Formula  Symmetry  Case  Method  Remark  Result
Sc4CoNi3  P4/mmm  -  HSE06 hybrid DFT  -  density of states within about 0.2 eV of the Fermi energy 0.404 states/eV per atom; spin polarization near the Fermi level 14.34 %; largest atomic spin magnetic moment 1.463 Bohr magnetons
RbHgF₂Br  P2₁/m  (110) facet, 7.8-Å-thick slab  HISS  -  calculated minimum direct band gap 4.667 eV
CaSc4Pd5  P4/mmm  (110) surface, 4.7 Å film  r2SCAN+D3(BJ)-ATM  -  E_surf 1.3 J m-2
Cu₂AlTeSe₂  Cmc2₁  -  HISS  -  density of states within about 0.4 eV of the Fermi energy 0.441 states/eV per atom
La2Zn3Ga4Sn  C222  Lu substituting for La, 1 in 6  r2SCAN meta-GGA  -  a-axis lattice constant 6.161 Å; cell length b 6.178 Å; c 10.69 Å; ⟨d⟩ from the doped site to its 17 NNs 3.383 Å; per-atom volume change ΔV/V0 -1.335 %
Ga₂AlAsSb₂  P2  Sn_Sb center (site 3 of 3), site fraction 1/8  MACE-MPA-0 (machine-learned potential)  -  ΔE_sub 0.5 eV
Mg6ZnGa  C2/m  neutral B interstitial, 32-atom cell, from the pure elements  PET-OMat-S (machine-learned potential)  -  formation energy E_f 1.1 eV
Ag₂Cu₇  Immm  (110) facet, 4.2-Å-thick slab  r2SCAN meta-GGA  -  work function φ 4.7 eV
ScAlN₂  Pm  neutral V_N center (site 1 of 8), cell size N_atoms = 32  r2SCAN meta-GGA  -  mean outward NN displacement Δr around the defect -0.001 Å; displacement d_max of the most displaced host atom 0.139 Å
MgZrCo  Cmcm  neutral V_Zr center, cell size N_atoms = 36  r2SCAN meta-GGA  -  density of states within about 0.4 eV of the Fermi energy 0.705 states/eV per atom; spin polarization near the Fermi level -14.72 %; largest atomic spin magnetic moment 1.258 Bohr magnetons
TiFePd₄  Cmmm  neutral V_Ti center, cell size N_atoms = 36  DFT (PBEsol)  -  density of states within about 0.4 eV of the Fermi energy 0.779 states/eV per atom; spin polarization near the Fermi level -43.62 %; net μ_spin per cell 17.16 Bohr magnetons; largest atomic spin magnetic moment 2.927 Bohr magnetons
RbAcIn₂Br₆  R3  Mg_In center (site 1 of 2), site fraction 1/6  r2SCAN meta-GGA  -  ⟨d⟩ from the doped site to its 6 NNs 2.731 Å; per-atom volume change ΔV/V0 -4.307 %
HfNb₂WN₂  P4mm  S_N center (next to 4 Hf, 1 Nb and 1 W), site fraction 1/8  r2SCAN meta-GGA  -  density of states within about 0.4 eV of the Fermi energy 0.628 states/eV per atom
In₇As₂Sb₅  P1  neutral As_Sb center (site 3 of 5), cell size N_atoms = 42  HSE06 hybrid DFT  doubtful: the step to a band edge, which was taken from another method's bands, may not hold here  calculated ε(lowest unoccupied) − ε(highest occupied) 0.112 eV
Al₇P₂As₅  I4̄m2  neutral Pᵢ center, cell size N_atoms = 70  PBEsol+D3(BJ)  -  net μ_spin per cell 1 Bohr magnetons; largest atomic spin magnetic moment 0.224 Bohr magnetons
CdHgZn₂Te₄  Pmm2  neutral Zn_Cd center, vs. pure elements, 32 atoms/cell  PET-MAD-S 1.6 (machine-learned potential)  -  formation energy E_f 0.0 eV
A15 Mo3Al  Pm-3n  Zn substituting for Al, 1 in 8  HSE06 hybrid DFT  -  density of states within about 0.4 eV of the Fermi energy 0.342 states/eV per atom
TiVMoPt  F4̄3m  (110) facet, 4.3-Å-thick slab  DFT (PBEsol)  -  work function φ 4.5 eV
Hf₅CuPb₃  P6₃/mcm  Ta_Hf center (8-fold site), 5% Ta doping  r2SCAN+SOC  -  density of states within about 0.4 eV of the Fermi energy 0.676 states/eV per atom
Mo₉NiSi₆  C2  neutral Si_Mo center (15-fold site), cell size N_atoms = 32  r2SCAN+SOC  -  density of states within about 0.4 eV of the Fermi energy 0.576 states/eV per atom
SrLaPt2P2  P63/mmc  -  r2SCAN meta-GGA  -  density of states within about 0.4 eV of the Fermi energy 0.299 states/eV per atom
BaYAgSSe₂  Cmcm  -  HSE06 hybrid DFT  -  CBM effective mass 0.55 m0
LaAlO3  Imma  In substituting for Al, 1 in 12  r2SCAN+SOC  -  ΔE_sub 5.3 eV
MgSc₄AgZn₂  C2/m  -  BEEF-vdW  -  density of states within about 0.4 eV of the Fermi energy 0.973 states/eV per atom